First-principles data

compound & theory & √⟨u²⟩ per Cartesian component for Fe at 298 K [angstrom] & √⟨u²⟩ per Cartesian component for B at 298 K [angstrom] \\
\hline
beta-FeB & r²SCAN & 0.056 & 0.064 \\